First-principles data

We ran DFT-HSE06 on Sn on P's site in zinc-blende BP in F-43m (with the pure elements as reservoirs) (remark: not checked against measurements) and found that its defect formation energy at mid-gap is 3.68 eV, its most stable charge state with the Fermi level at midgap is -1 e, its formation energy E_f of the defect with charge 0 for a Fermi level at the top of the valence band is 4.20 eV and its formation energy E_f of the defect with charge -1 for a Fermi level at the top of the valence band is 4.66 eV.
We ran DFT-HSE06 on an Al atom occupying a Mg lattice site (Al_Mg) in rock-salt MgO (chemical potentials referenced to the elemental phases) (remark: not checked against measurements) and found that its defect formation energy at mid-gap is -0.49 eV, its most stable charge state with the Fermi level at midgap is 1 e and its formation energy E_f of the defect with charge +1 for a Fermi level at the top of the valence band is -3.75 eV.
When a Cl atom occupying an O lattice site (Cl_O) in α-Al2O3 (chemical potentials referenced to the elemental phases) is calculated with rev-vdW-DF2 with HSE06 band edges (remark: not converged with the cell's size; not checked against measurements), the defect formation energy at mid-gap is 6.21 eV and the most stable charge state with the Fermi level at midgap is 1 e.
When interstitial Ti (Ti_i) in hexagonal La2O3 in No. 164 (chemical potentials referenced to the elemental phases) is calculated with rev-vdW-DF2 with HSE06 band edges (remark: a lower state may be missing; an unsure finite-size correction; not checked against measurements), the defect formation energy at mid-gap is 0.24 eV and the most stable charge state with the Fermi level at midgap is 4 e.
We ran DFT-HSE06 on Zn on Ga's site in β-Ga2O3 in C2/m (on the 4i site with 4 O neighbours at a mean 1.85 Å, with the pure elements as reservoirs) (remark: a lower state may be missing; not checked against measurements) and found that its defect formation energy at mid-gap is 2.48 eV, its most stable charge state with the Fermi level at midgap is -1 e, its formation energy E_f of the defect with charge +1 for a Fermi level at the top of the valence band is 2.88 eV, its formation energy E_f of the defect with charge 0 for a Fermi level at the top of the valence band is 3.61 eV and its formation energy E_f of the defect with charge -1 for a Fermi level at the top of the valence band is 4.59 eV.
We ran rev-vdW-DF2 with HSE06 band edges on interstitial Pt (Pt_i) in alpha-Ge (chemical potentials referenced to the elemental phases) (remark: an unsure finite-size correction; a lower state may be missing; not checked against measurements) and found that its defect formation energy at mid-gap is 1.82 eV and its most stable charge state with the Fermi level at midgap is 0.00 e.
When a Zn atom occupying an Al lattice site (Zn_Al) in wurtzite AlN (chemical potentials referenced to the elemental phases) is calculated with rev-vdW-DF2 with HSE06 band edges (remark: not checked against measurements), the defect formation energy at mid-gap is 3.21 eV and the most stable charge state with the Fermi level at midgap is -1 e.
When interstitial Cr (Cr_i) in β-MoSi2 (chemical potentials referenced to the elemental phases) is calculated with rev-vdW-DF2 with HSE06 band edges (remark: an unsure finite-size correction; a lower state may be missing; not checked against measurements), the defect formation energy at mid-gap is 5.97 eV and the most stable charge state with the Fermi level at midgap is -1 e.
When a Sn atom occupying a Si lattice site (Sn_Si) in B20 RuSi (chemical potentials referenced to the elemental phases) is calculated with r²SCAN with HSE06 band edges (remark: an unsure finite-size correction; not checked against measurements), the defect formation energy at mid-gap is 2.14 eV and the most stable charge state with the Fermi level at midgap is 0.00 e.
When interstitial Mg in tetragonal BaTiO3 in P4mm (with the pure elements as reservoirs) is calculated with DFT-HSE06 (remark: the perfect host is probably unstable at 0 K; a lower state may be missing; not checked against measurements), the defect formation energy at mid-gap is -0.71 eV, the most stable charge state with the Fermi level at midgap is 2 e and the formation energy E_f of the defect with charge +2 for a Fermi level at the top of the valence band is -4.08 eV.
We ran rev-vdW-DF2 with HSE06 band edges on Sc on Zr's site in monoclinic ZrO2 in P21/c (with the pure elements as reservoirs) (remark: not checked against measurements) and found that its defect formation energy at mid-gap is 0.75 eV and its most stable charge state with the Fermi level at midgap is -1 e.
When interstitial F (F_i) in cubic In2O3 (chemical potentials referenced to the elemental phases) is calculated with DFT-HSE06 (remark: a lower state may be missing; not checked against measurements), the defect formation energy at mid-gap is -0.36 eV, the most stable charge state with the Fermi level at midgap is -1 e, the formation energy E_f of the defect with charge +1 for a Fermi level at the top of the valence band is -0.23 eV, the formation energy E_f of the defect with charge 0 for a Fermi level at the top of the valence band is 0.09 eV and the formation energy E_f of the defect with charge -1 for a Fermi level at the top of the valence band is 0.94 eV.
We ran r²SCAN with HSE06 band edges on a Br atom occupying an O lattice site (Br_O) in ordered inverse spinel Zn2SnO4 in No. 91 (8d lattice site, coordination shell of 3 zinc and 1 tin atoms, mean distance 2.04 Å, assuming pure elemental reservoirs) (remark: not converged with the cell's size; not checked against measurements) and found that its defect formation energy at mid-gap is 2.20 eV and its most stable charge state with the Fermi level at midgap is 1 e.
When an Y atom occupying a Ga lattice site (Y_Ga) in ZnInGaO4 in No. 160 (chemical potentials referenced to the elemental phases) is calculated with rev-vdW-DF2 with HSE06 band edges (remark: not checked against measurements), the defect formation energy at mid-gap is -3.02 eV and the most stable charge state with the Fermi level at midgap is 0.00 e.
We ran rev-vdW-DF2 with HSE06 band edges on a substitutional H impurity (H_Si) in diamond cubic Si in No. 227 (chemical potentials referenced to the elemental phases) (remark: not checked against measurements) and found that its defect formation energy at mid-gap is 3.09 eV and its most stable charge state with the Fermi level at midgap is 0.00 e.
When Ta on Si's site in 4H-SiC in P63mc (on the 2a site with 4 C neighbours at a mean 1.88 Å, with the pure elements as reservoirs) is calculated with DFT-HSE06 (remark: a lower state may be missing; a hybrid suits this metal reservoir poorly; not checked against measurements), the defect formation energy at mid-gap is 2.46 eV, the most stable charge state with the Fermi level at midgap is 1 e, the formation energy E_f of the defect with charge +1 for a Fermi level at the top of the valence band is 0.89 eV, the formation energy E_f of the defect with charge 0 for a Fermi level at the top of the valence band is 3.40 eV and the formation energy E_f of the defect with charge -1 for a Fermi level at the top of the valence band is 6.51 eV.
We ran DFT-HSE06 on Ca on W's site in 2H-WSe2 in P63/mmc (with the pure elements as reservoirs) (remark: a hybrid suits this metal reservoir poorly; not checked against measurements) and found that its defect formation energy at mid-gap is 1.65 eV, its most stable charge state with the Fermi level at midgap is -1 e, its formation energy E_f of the defect with charge 0 for a Fermi level at the top of the valence band is 2.16 eV, its formation energy E_f of the defect with charge -1 for a Fermi level at the top of the valence band is 2.41 eV and its formation energy E_f of the defect with charge -2 for a Fermi level at the top of the valence band is 3.50 eV.
We ran DFT-HSE06 on Co on Al's site in α-AlF3 in R-3c (with the pure elements as reservoirs) (remark: a hybrid suits this metal reservoir poorly; not checked against measurements) and found that its defect formation energy at mid-gap is 5.74 eV, its most stable charge state with the Fermi level at midgap is -1 e, its formation energy E_f of the defect with charge +1 for a Fermi level at the top of the valence band is 5.08 eV, its formation energy E_f of the defect with charge 0 for a Fermi level at the top of the valence band is 6.12 eV and its formation energy E_f of the defect with charge -1 for a Fermi level at the top of the valence band is 11.00 eV.
We ran r²SCAN with HSE06 band edges on interstitial P (P_i) in β-Si3N4 (at the chemical-potential limit giving the lowest formation energy, Δμ(P) = 0 eV (elemental reference)) (remark: a lower state may be missing; not checked against measurements) and found that its defect formation energy at mid-gap is 5.98 eV.
We ran DFT-HSE06 on a Mo atom occupying an As lattice site (Mo_As) in monoclinic As2Se3 in No. 14 (3-fold Se-coordinated 4e site, d_avg = 2.43 Å, each μ fixed at its elemental-phase value) (remark: a lower state may be missing; a hybrid suits this metal reservoir poorly; not checked against measurements) and found that its defect formation energy at mid-gap is 0.64 eV, its most stable charge state with the Fermi level at midgap is 0.00 e, its formation energy E_f of the defect with charge +2 for a Fermi level at the top of the valence band is 0.01 eV, its formation energy E_f of the defect with charge +1 for a Fermi level at the top of the valence band is 0.11 eV, its formation energy E_f of the defect with charge 0 for a Fermi level at the top of the valence band is 0.64 eV and its formation energy E_f of the defect with charge -1 for a Fermi level at the top of the valence band is 2.29 eV.
We ran DFT-HSE06 on interstitial Na (Na_i) in wurtzite GaN in No. 186 (chemical potentials referenced to the elemental phases) (remark: a lower state may be missing; not checked against measurements) and found that its defect formation energy at mid-gap is 3.09 eV, its most stable charge state with the Fermi level at midgap is 1 e and its formation energy E_f of the defect with charge +1 for a Fermi level at the top of the valence band is 1.48 eV.
When a Ge atom occupying an As lattice site (Ge_As) in cubic BAs in No. 216 (chemical potentials referenced to the elemental phases) is calculated with DFT-HSE06 (remark: not checked against measurements), the defect formation energy at mid-gap is 0.71 eV, the most stable charge state with the Fermi level at midgap is -1 e, the formation energy E_f of the defect with charge 0 for a Fermi level at the top of the valence band is 1.39 eV and the formation energy E_f of the defect with charge -1 for a Fermi level at the top of the valence band is 1.62 eV.
We ran r²SCAN with HSE06 band edges on an O atom occupying a Ge lattice site (O_Ge) in zinc-blende GeSi (chemical potentials referenced to the elemental phases) (remark: not checked against measurements) and found that its defect formation energy at mid-gap is -0.51 eV and its most stable charge state with the Fermi level at midgap is 0.00 e.
We ran DFT-HSE06 on Er on In's site in zinc-blende InP (with the pure elements as reservoirs) (remark: the guest's 4f shell is frozen; not checked against measurements) and found that its defect formation energy at mid-gap is -1.33 eV, its most stable charge state with the Fermi level at midgap is 0.00 e and its formation energy E_f of the defect with charge 0 for a Fermi level at the top of the valence band is -1.33 eV.
We ran rev-vdW-DF2 with HSE06 band edges on Sn on Pb's site in tetragonal PbTiO3 in P4mm (with the pure elements as reservoirs) (remark: not checked against measurements) and found that its defect formation energy at mid-gap is 0.05 eV and its most stable charge state with the Fermi level at midgap is 0.00 e.
We ran DFT-HSE06 on a Zr atom occupying an Al lattice site (Zr_Al) in GaAl7N8 in No. 8 (ordered alloy, Wyckoff 4b, NN: 4 N, d_avg = 1.89 Å, Δμ_i = 0 vs. pure elements) (remark: a lower state may be missing; a hybrid suits this metal reservoir poorly; not checked against measurements) and found that its defect formation energy at mid-gap is 0.78 eV, its most stable charge state with the Fermi level at midgap is 1 e, its formation energy E_f of the defect with charge +1 for a Fermi level at the top of the valence band is -1.84 eV, its formation energy E_f of the defect with charge 0 for a Fermi level at the top of the valence band is 2.68 eV and its formation energy E_f of the defect with charge -2 for a Fermi level at the top of the valence band is 13.05 eV.
When Ir on Hf's site in HfO2 in Pca21 (with the pure elements as reservoirs) is calculated with r²SCAN with HSE06 band edges (remark: not checked against measurements), the defect formation energy at mid-gap is 10.05 eV and the most stable charge state with the Fermi level at midgap is -1 e.
When interstitial Mo in trigonal Te in P3121 (with the pure elements as reservoirs) is calculated with rev-vdW-DF2 with HSE06 band edges (remark: an unsure finite-size correction; a lower state may be missing; not checked against measurements), the defect formation energy at mid-gap is 1.70 eV and the most stable charge state with the Fermi level at midgap is 0.00 e.
When a Sb atom occupying a Zr lattice site (Sb_Zr) in HfZrO4 in No. 2 (ordered alloy, chemical potentials referenced to the elemental phases) is calculated with r²SCAN with HSE06 band edges (remark: not checked against measurements), the defect formation energy at mid-gap is 7.38 eV and the most stable charge state with the Fermi level at midgap is 1 e.
We ran rev-vdW-DF2 with HSE06 band edges on a B atom occupying a S lattice site (B_S) in molybdenite (MoS2) in No. 194 (chemical potentials referenced to the elemental phases) (remark: not checked against measurements) and found that its defect formation energy at mid-gap is 3.43 eV and its most stable charge state with the Fermi level at midgap is -1 e.
When a Ta atom occupying a Zn lattice site (Ta_Zn) in zincite (ZnO) (chemical potentials referenced to the elemental phases) is calculated with DFT-HSE06 (remark: a hybrid suits this metal reservoir poorly; not checked against measurements), the defect formation energy at mid-gap is -3.74 eV, the most stable charge state with the Fermi level at midgap is 3 e and the formation energy E_f of the defect with charge +3 for a Fermi level at the top of the valence band is -7.56 eV.
We ran rev-vdW-DF2 with HSE06 band edges on Nb on Si's site in Si2ON2 in Cmc21 (with the pure elements as reservoirs) (remark: not checked against measurements) and found that its defect formation energy at mid-gap is 2.96 eV and its most stable charge state with the Fermi level at midgap is 1 e.